Computed values

When a substitutional Pb impurity at the In site in cubic indium phosphide (F-43m, cubic) (1/27 substitution) is calculated with DFT-LDA (remark: doubtful), the total spin moment per cell is 0.498 Bohr magnetons and the largest local spin magnetic moment μ_spin is 0.053 Bohr magnetons.

When a substitutional Sb impurity at the Se site (next to 1 Cd and 3 Zn) in trigonal Cd1 S1 Se1 Zn1 (P3m1, trigonal) (1/8 substitution) is calculated with DFT (r2SCAN) (remark: doubtful: the moment doesn't fit the electron count, so bands are partly filled on this k-mesh), the total spin moment per cell is 0.556 Bohr magnetons and the largest local spin magnetic moment μ_spin is 0.140 Bohr magnetons.

When a substitutional As impurity at the O site in monoclinic Ge1 N2 O1 Si1 (P2_1, monoclinic) (doped with 25% arsenic) is calculated with DFT (PBEsol) (remark: doubtful: the cell isn't fully relaxed), the total spin moment per cell is 1 Bohr magnetons and the largest local spin magnetic moment μ_spin is 0.374 Bohr magnetons.

We ran DFT (PBE) on a neutral vacant Si site (site 1 of 9) in monoclinic Ge1 Si9 (Cm, monoclinic) (cell size N_atoms = 30) (remark: doubtful) and found that its total spin moment per cell is 0.111 Bohr magnetons and its largest local spin magnetic moment μ_spin is 0.009 Bohr magnetons.

We ran DFT (r2SCAN) on a neutral interstitial Cu atom in trigonal C4 Mo1 Si3 (P3m1, trigonal) (cell size N_atoms = 32) and found that its total spin moment per cell is 0.000 Bohr magnetons and its largest local spin magnetic moment μ_spin is 0.000 Bohr magnetons.

We ran B3LYP on a substitutional P impurity at the S site (next to 1 Hg and 3 Mg) in rhombohedral Hg1 Mg1 S2 (R3m, rhombohedral) (1/14 substitution) (remark: doubtful) and found that its total spin moment per cell is 1 Bohr magnetons.

When a neutral interstitial N atom in marcasite-type ruthenium diarsenide (cell size N_atoms = 24) is calculated with rSCAN, the total spin moment per cell is 1 Bohr magnetons and the largest local spin magnetic moment μ_spin is 0.297 Bohr magnetons.

We ran DFT (PBEsol) on a substitutional Bi impurity at the Hf site in cubic hafnium silicate (F-43m, cubic) (1/4 substitution) and found that its total spin moment per cell is 0.999 Bohr magnetons and its largest local spin magnetic moment μ_spin is 0.189 Bohr magnetons.

We ran DFT (r2SCAN) on a neutral vacant Zr site in cubic Ba2 O6 Ti1 Zr1 (Fm-3m, cubic) (cell size N_atoms = 40) (remark: doubtful: the moment doesn't fit the electron count, so bands are partly filled on this k-mesh) and found that its total spin moment per cell is 3.333 Bohr magnetons and its largest local spin magnetic moment μ_spin is 0.394 Bohr magnetons.

We ran PBE+D3 on a neutral vacant Zn site (site 1 of 5) in rhombohedral Mg2 O7 Zn5 (R3m, rhombohedral) (cell size N_atoms = 42) and found that its total spin moment per cell is 1.958 Bohr magnetons and its largest local spin magnetic moment μ_spin is 0.416 Bohr magnetons.

We ran DFT-LDA on a neutral vacant Cu site in rhombohedral copper chromium disulfide (R3m, rhombohedral) (cell size N_atoms = 28) and found that its total spin moment per cell is 20.01 Bohr magnetons and its largest local spin magnetic moment μ_spin is 2.786 Bohr magnetons.

We ran PBEsol+D3 on a substitutional Bi impurity at the Se site (site 2 of 2) in trigonal Al4 S1 Se2 Te1 (P3m1, trigonal) (1/8 substitution) (remark: doubtful) and found that its total spin moment per cell is 0.394 Bohr magnetons and its largest local spin magnetic moment μ_spin is 0.190 Bohr magnetons.

We ran MS2 on a substitutional Cl impurity at the O site in cubic magnesium peroxide (Pa-3, cubic) (doped with 12.5% chlorine) and found that its total spin moment per cell is 1 Bohr magnetons and its largest local spin magnetic moment μ_spin is 0.567 Bohr magnetons.

We ran PBE+U on a substitutional Mn impurity at the Zn site (site 3 of 3) in rhombohedral Mg2 O5 Zn3 (R3m, rhombohedral) (doped with 16.7% manganese) and found that its total spin moment per cell is 4.982 Bohr magnetons and its largest local spin magnetic moment μ_spin is 4.641 Bohr magnetons.

When a neutral Cd vacancy in wurtzite CdS (P63mc) (36-atom cell) is calculated with optB88-vdW (remark: doubtful: the moment doesn't fit the electron count, so bands are partly filled on this k-mesh), the total spin moment per cell is 1.237 Bohr magnetons and the largest local spin magnetic moment μ_spin is 0.215 Bohr magnetons.

We ran DFT (PBEsol) on a substitutional Si impurity at the Al site (site 2 of 2) in trigonal Al2 As3 In1 (P3m1, trigonal) (1/8 substitution) (remark: doubtful) and found that its total spin moment per cell is 0.443 Bohr magnetons and its largest local spin magnetic moment μ_spin is 0.062 Bohr magnetons.

We ran hybrid DFT (HSE06) on a substitutional Co impurity at the Cr site in tetragonal iron chromium sulfide (I4_1/amd, tetragonal) (1/8 substitution) and found that its total spin moment per cell is 5 Bohr magnetons and its largest local spin magnetic moment μ_spin is 3.226 Bohr magnetons.

We ran DFT (PBE) on a neutral vacant Se site (site 3 of 4) in trigonal Hf3 S4 Se4 Ti1 (P3m1, trigonal) (cell size N_atoms = 48) and found that its total spin moment per cell is 2 Bohr magnetons and its largest local spin magnetic moment μ_spin is 0.724 Bohr magnetons.

We ran DFT (PBEsol) on a neutral vacant Ti site in cubic strontium titanate (cell size N_atoms = 35) and found that its total spin moment per cell is 3.998 Bohr magnetons and its largest local spin magnetic moment μ_spin is 0.291 Bohr magnetons.

We ran DFT (PBE) on a neutral vacant Gd site in tetragonal Gd1 Na1 O2 (I4_1/amd, tetragonal) (cell size N_atoms = 32) and found that its total spin moment per cell is 46 Bohr magnetons and its largest local spin magnetic moment μ_spin is 6.754 Bohr magnetons.

We ran DFT-LDA on a substitutional Te impurity at the I site in tetragonal H1 I1 Na1 Rb1 (P4mm, tetragonal) (doped with 25% tellurium) (remark: doubtful) and found that its total spin moment per cell is 0.000 Bohr magnetons and its largest local spin magnetic moment μ_spin is 0.000 Bohr magnetons.

We ran DFT (PBEsol) on a neutral Al-on-As antisite (site 1 of 4) in monoclinic Al1 As1 Ga1 Sb1 (Pm, monoclinic) (cell size N_atoms = 32) (remark: doubtful: the moment doesn't fit the electron count, so bands are partly filled on this k-mesh) and found that its total spin moment per cell is 1.461 Bohr magnetons and its largest local spin magnetic moment μ_spin is 0.103 Bohr magnetons.

When a neutral Te-on-Bi antisite in a sheet of Bi1 F1 Sr1 Te2 (cell size N_atoms = 20) is calculated with DFT (r2SCAN), the total spin moment per cell is 1 Bohr magnetons and the largest local spin magnetic moment μ_spin is 0.259 Bohr magnetons.

We ran optB88-vdW on Sn substituting for Sb (site 1 of 2) in GaAl4As3Sb2 (Cm) (1 in 6) (remark: doubtful) and found that its total spin moment per cell is 0.479 Bohr magnetons and its largest local spin magnetic moment μ_spin is 0.103 Bohr magnetons.

When P substituting for Se in Mg4SeTe3 (P-4m2) (1 in 4) is calculated with LAK, the total spin moment per cell is 1 Bohr magnetons and the largest local spin magnetic moment μ_spin is 0.323 Bohr magnetons.

We ran rVV10 on a neutral vacant Si site (site 2 of 2) in monoclinic O8 Si3 Sn1 (C2/m, monoclinic) (cell size N_atoms = 48) (remark: doubtful: the moment doesn't fit the electron count, so bands are partly filled on this k-mesh) and found that its total spin moment per cell is 3.889 Bohr magnetons and its largest local spin magnetic moment μ_spin is 0.499 Bohr magnetons.

When a substitutional Al impurity at the Ge site in monoclinic Ge1 O4 Sn1 (Pc, monoclinic) (1/4 substitution) is calculated with RPBE, the total spin moment per cell is 1 Bohr magnetons and the largest local spin magnetic moment μ_spin is 0.450 Bohr magnetons.

We ran PBEsol+U+D3 on Cu substituting for Zn (site 3 of 3) in MgZnO2 (Cm) (11.1% Cu) and found that its total spin moment per cell is 1 Bohr magnetons and its largest local spin magnetic moment μ_spin is 0.721 Bohr magnetons.

We ran PBE+D3(BJ) on Zn substituting for Ga (site 2 of 4) in Ga4Se3S (P3m1) (1 in 16) (remark: doubtful: the moment doesn't fit the electron count, so bands are partly filled on this k-mesh) and found that its total spin moment per cell is 0.555 Bohr magnetons and its largest local spin magnetic moment μ_spin is 0.027 Bohr magnetons.

We ran DFT (r2SCAN) on a substitutional Sn impurity at the Bi site in rhombohedral Al2 Bi1 Lu1 O6 (R3, rhombohedral) (1/4 substitution) and found that its total spin moment per cell is 1 Bohr magnetons and its largest local spin magnetic moment μ_spin is 0.366 Bohr magnetons.

We ran DFT-LDA on Se substituting for As in B6As (R-3m) (1 in 4) (remark: doubtful) and found that its total spin moment per cell is 0.203 Bohr magnetons and its largest local spin magnetic moment μ_spin is 0.081 Bohr magnetons.

When a substitutional F impurity at the O site in cubic Ba1 Hf1 O6 Sr1 Ti1 (F-43m, cubic) (1/24 substitution) is calculated with DFT (PBE) (remark: doubtful), the total spin moment per cell is 0.142 Bohr magnetons and the largest local spin magnetic moment μ_spin is 0.024 Bohr magnetons.